Calculated properties

Q: What does r²SCAN give for C migration by the interstitial mechanism in NbN (space group P-6m2) (at rest C takes a site of N and pushes that atom out, at the highest saddle for diffusion within the (001) plane, C next to 2 N)?
A: The nearest C–N separation is 1.57 Å, the distance from C to the nearest ideal N lattice site is 1.62 Å and the site-to-site distance d for the C jump is 2.16 Å.